First-principles data

crystal	symmetry	case	functional	remark	substitution energy E<sub>sub</sub> [eV]
In6PAs5	P2	Te substituting for As (site 3 of 3), 1 in 10	DFT (LDA)	doubtful	0.4